DFT results

Compound	Symmetry	System	Method	Remark	Result
Si	Fd-3m, No. 227	interstitial Cl at a vacancy Frank partial dislocation, Burgers vector 1/3⟨111⟩, line along ⟨110⟩, fault plane (111), core structure: 5/7 ring, with every atom fourfold, one defect per 15.4 Å of line	HSE06 on r2SCAN geometries	the same calculation in r2SCAN missed its lab check	binding energy to the dislocation (positive if they attract, charge +1) 2.21 eV; binding energy to the dislocation (positive if they attract, charge 0) 2.50 eV
an O vacancy near the interface of amorphous HfO2 on amorphous Al2O3	-	5.0 Å into the amorphous Al2O3 from interface 1, at a site bonded to 3 Al	TASK	one site in one model; includes a wider rearrangement of the stack; a lower state of another sort isn't counted; not converged with the cell's size; an unsure charge correction; a lower structure may be missing; the same calculation in HSE06 missed its lab check	transition level above valence band of amorphous HfO2 (+2/0) 2.94 eV
amorphous oxide with a metal composition of In:Ga:Zn = 1:3:6	-	O atom (bonded to 1 In, 1 Ga and 1 Zn; to 1 In, 1 Ga and 2 Zn without the defect; 2.62 Å from the defect) at an O vacancy holding one H (charge -1; as H on metal; the missing O was bonded to 3 In and 1 Zn; nearest metals In at 2.1 Å, Zn at 2.3 Å, In at 2.4 Å, In at 2.4 Å and In at 3.1 Å)	r2SCAN	not checked against measurements; a learned potential made the glass; it may ionize in a larger cell; metals trap two of the electrons, and in HSE06 such forms are almost never as stable as charge +1; without the cell's charged background, about 0.2 eV higher per unit of positive charge; with the core hole its sign may differ	initial-state O 1s binding-energy shift (relative to its element's mean in the defect-free film) -0.33 eV; initial-state O 1s binding-energy shift (relative to the same atom without the defect) -0.48 eV
substitutional B on the Ni site in amorphous Ni55W45	-	average over sites	PBEsol on r2SCAN geometries	not checked against measurements; a learned potential made the glass	substitution energy (against bulk B and bulk Ni) 0.01 eV
HfB2	P6/mmm, No. 191	vacancy-assisted K migration, Hf-site species + V_Hf pair, chemical-potential range cut off by elemental precipitation or spontaneous vacancies, stability against other compounds not imposed	r2SCAN	this method missed its lab check; may not be converged with the cell's size; diffusion in real samples may be far faster	activation energy of diffusion with equilibrium vacancies (Hf-rich) 10.60 eV; activation energy of diffusion with equilibrium vacancies (B-rich) 7.39 eV
BN	F-43m, No. 216	H_i-H_i, charge +1, spin 1/2, about C3v symmetry, nucleus: H with 1 N at 0.98 Å and 1 B at 1.42 Å, part of the defect, 2.73 Å from the atom with the most spin	HSE06	this charge is never the stable one	isotropic ¹H hyperfine coupling a -10.2 MHz; axial ¹H hyperfine coupling b (A∥ = a + 2b) 11.1 MHz; net spin on the atom (in its Voronoi cell) 0.015 electrons; net s spin on the atom (in its PAW sphere) -0.002 electrons; net p spin on the atom (in its PAW sphere) 0.006 electrons
hydroxylated monoclinic HfO2(001), with 7.6 bridging OH per nm²	-	F atom (bonded to B; accepting an H bond from O; one of 2 alike) of intact adsorbed BF3, coverage 0.95 per nm²	r2SCAN on r2SCAN+rVV10 geometries	-	Bader charge of F (ground state) -0.84 e; Bader charge of F (with the core hole, counting its charge) -0.01 e; adsorbate's gain of Bader electrons with the core hole (which overstates the charge transfer) 0.13; range of the initial-state F 1s shifts over the like atoms (highest less lowest) 0.25 eV
B1 PbS	-	Cr_i	DD-RSH-CAM	-	distance from the Cr atom to its nearest neighbour, S (charge +2) 2.44 Å; distance from the Cr atom to its nearest neighbour, S (charge +1) 2.54 Å
hydroxylated m-ZrO2 (001) surface, bridging OH density 7.5 nm⁻², following replacement of 7.5 OH nm⁻² by Br	-	reaction OH(surface) + 1/2 Br2(g) → Br(surface) + 1/2 O2(g) + 1/2 H2(g), 1.07 nm² supercell	HSE06//r2SCAN+rVV10	not checked against measurements	mean reaction energy (from zero up to this coverage) 2.29 eV
surface reaction Ir(acac)(CO)2* -> Ir(CO)2* + acac* on the (111) surface of Ir precovered with 5.6 CO per nm²	-	1.61 nm² cell, acac: acetylacetonate	rev-vdW-DF2	this method missed its lab check on clean surfaces' barriers; DFT didn't follow the whole path; it binds differently on the clean surface	energy of the transition state less that on the clean surface, both relative to the gas 0.75 eV
alpha-Al2O3	R-3c	Hf on Al's site next to interstitial O, charge +1	r2SCAN	-	Bader charge of Al (one atom 2.5 Å from the defect's centre) 2.51 e; Bader charge of O (one atom 2.7 Å from the defect's centre) -1.67 e; Bader charge of O (one atom 2.8 Å from the defect's centre) -1.58 e; Bader charge of Al (one atom 2.8 Å from the defect's centre) 2.51 e; Bader charge of O (one atom 3.0 Å from the defect's centre) -1.56 e; Bader charge of O (one atom 3.1 Å from the defect's centre) -1.60 e
rutile (TiO2)	-	Hg_Ti, μ_tot(q = 0) = 0 μB, μ_tot(q = -1) = 1 μB, q = 0 in a metastable atomic configuration	HSE06	one charge is never the lowest (negative U); depends on the cell's size; such values missed their lab check	relaxation energy (charge 0, from the geometry of charge -1) 0.90 eV; Huang Rhys factor (charge 0, from the geometry of charge -1) 17; effective phonon energy (charge 0, along the 0/-1 configuration coordinate) 46 meV; relaxation energy (charge -1, from the geometry of charge 0) 1.06 eV; Huang Rhys factor (charge -1, from the geometry of charge 0) 20; effective phonon energy (charge -1, along the 0/-1 configuration coordinate) 45 meV
polar orthorhombic (Pca21) ZrO2 with Y on 6.25% of the cation sites and Mo on 3.12% of the cation sites	-	stress-free, one quasi-random Zr29Y2MoO64 cell, uniform polarization reversal with oxygen crossing the cation planes, through Pbcm	r2SCAN+rVV10	-	volume per cation site (at the transition state) 33.28 Å³; calculated band gap (at the transition state) 2.26 eV
clean Mo(110) surface	-	band of the bend of CH bonded to two C and two Mo (mixed with the C-C stretch of CH bonded to two C and two Mo; the 3rd highest in wavenumber of 7 such; 2 modes per cell) at the reacting site after the step RuCp2 → Ru(C5H5)* + C5H5*, 1.1 nm² surface cell	rev-vdW-DF2	such values missed their lab check in r2SCAN+rVV10; the product may have lower forms	harmonic wavenumber (intensity-weighted mean) 1202 cm-1
bare Cu(100) surface	-	ordered monolayer of the phosphonic acid C11H23O3P (R-PO(OH)2 → RPO3H* + ½ H2, R = undec-10-enyl), grafting density 4.51 molecules/nm², 2 per simulation cell	BEEF-vdW on rev-vdW-DF2 geometries	not checked against measurements	reaction energy per molecule (from the uncoated surface and the gas, negative if favourable) -1.93 eV; work function of the uncoated surface 4.73 eV
Ge	Fd-3m	Pd on Ge's site at the 30° Shockley partial, Burgers vector 1/6⟨112⟩, line along ⟨110⟩, glide plane (111), core structure: glide set, with its core atoms paired along the line, one defect per 16.1 Å of line	r2SCAN	-	distance from Pd to its nearest atom (in the bulk, charge 0) 2.40 Å; Löwdin charge of Pd (in the bulk, charge 0) 0.40 e; relaxation volume (in the bulk, charge 0) -1.5 Å³